{"formula": "MgCu2SiSSe3", "sg": "Cm", "case": "(010) surface, 11.9 Å film", "xc": "SCAN+rVV10", "E_vac − E_CBM [eV]": 3.77}
{"formula": "LiAlP2S6", "sg": "C2/c", "case": "two-dimensional crystal, 2L", "xc": "r2SCAN+D3(BJ)", "E_vac − E_CBM [eV]": 3.48}
{"formula": "In2S3 (indium sulfide)", "case": "As(S) (site 3 of 3) in a sheet, 1/12 substitution", "xc": "DFT (r2SCAN)", "remark": "doubtful", "E_vac − E_CBM [eV]": 5.26}
{"formula": "ordered In0.25Ga0.75P0.25As0.75 (010) surface", "sg": "P1", "case": "8.1 Å thick layer", "xc": "r2SCAN+D3(BJ)-ATM", "E_vac − E_CBM [eV]": 3.88}
{"formula": "BiSb5SeTe8", "sg": "Cm", "case": "two-dimensional crystal, 2L", "xc": "mBEEF", "remark": "doubtful", "E_vac − E_CBM [eV]": 4.50}
{"formula": "ScSbSe2Te", "sg": "Cm", "case": "two-dimensional crystal, 1L", "xc": "r2SCAN+rVV10", "remark": "doubtful", "E_vac − E_CBM [eV]": 4.53}
{"formula": "CuPt-ordered GaP0.5As0.5 (11-20) surface", "case": "3.9 Å thick layer", "xc": "DFT (r2SCAN)", "E_vac − E_CBM [eV]": 3.62}
{"formula": "Cd3S2Te", "sg": "Imm2", "case": "(010) surface, 19.3 Å film", "xc": "MGGAC", "E_vac − E_CBM [eV]": 3.99}
{"formula": "BaBF5 (100) surface", "sg": "Pmn2_1", "case": "7.4 Å thick layer", "xc": "hybrid DFT (HSE06)", "E_vac − E_CBM [eV]": 1.41}
{"formula": "InSbSe3", "case": "neutral Se vacancy (next to 3 In and 3 Sb) in a sheet, 20-atom cell", "xc": "DFT-PBEsol", "E_vac − E_CBM [eV]": 4.70}
{"formula": "HgTl4S2", "sg": "P-1", "case": "(100) surface, 11.6 Å film", "xc": "hybrid DFT (HSE06)", "E_vac − E_CBM [eV]": 2.88}
{"formula": "SrZnO2", "sg": "Pnma", "case": "(010) surface, 5.0 Å film", "xc": "hybrid DFT (HSE06)", "E_vac − E_CBM [eV]": 2.33}
{"formula": "ScBi2S4Cl", "sg": "C2/m", "case": "(010) surface, 3.9 Å film", "xc": "DFT-PBEsol", "E_vac − E_CBM [eV]": 4.46}
{"formula": "ordered Hf0.5Zr0.5SSe", "sg": "Pm", "case": "two-dimensional crystal, 1L", "xc": "r2SCAN+D3(BJ)", "remark": "doubtful", "E_vac − E_CBM [eV]": 5.04}
{"formula": "Hf3N4", "sg": "C2/m", "case": "(001) surface, 5.4 Å film", "xc": "DFT-PBEsol", "E_vac − E_CBM [eV]": 3.26}
{"formula": "PoSbBr", "sg": "P3m1", "case": "two-dimensional crystal, 1L", "xc": "TPSS", "remark": "doubtful", "E_vac − E_CBM [eV]": 5.13}
{"formula": "SC16 gallium arsenide (001) surface", "case": "6.9 Å thick layer", "xc": "DFT (r2SCAN)", "E_vac − E_CBM [eV]": 3.92, "measured": "GaAs (cubic, F-43m): electron affinity 4.07 eV"}
{"formula": "NaHF2 (sodium bifluoride)", "sg": "Pnnm", "case": "(001) surface plane, 8.6 Å thick layer", "xc": "BLYP", "E_vac − E_CBM [eV]": 1.35}
{"formula": "MgPb2S2Se (11-20) surface", "sg": "P3m1", "case": "10.1 Å thick layer", "xc": "HSE03", "E_vac − E_CBM [eV]": 3.53}
{"formula": "wurtzite CdTe", "sg": "P63mc", "case": "(10-10) surface, 15.8 Å film", "xc": "DFT-PBEsol", "E_vac − E_CBM [eV]": 4.12, "measured": "CdTe (cubic, F-43m): electron affinity 4.28 eV"}
{"formula": "ordered In0.2Al0.8As0.4Sb0.6 (010) surface", "sg": "Cm", "case": "6.4 Å thick layer", "xc": "DFT-PBEsol", "E_vac − E_CBM [eV]": 4.96}
{"formula": "Rb2AgRhCl6", "case": "(10-10) film, about 12 Å thick (on the ordered crystal's own axes), with Cs for the outermost Rb", "xc": "DFT (r2SCAN)", "E_vac − E_CBM [eV]": 3.20}
{"formula": "ordered In0.4Ga0.4Al0.2As (100) surface", "sg": "I-4m2", "case": "4.1 Å thick layer", "xc": "DFT-PBEsol", "E_vac − E_CBM [eV]": 3.85}
{"formula": "Mg2CuInS4 (100) surface", "sg": "I-42m", "case": "14.0 Å thick layer", "xc": "hybrid DFT (HSE06)", "E_vac − E_CBM [eV]": 3.49}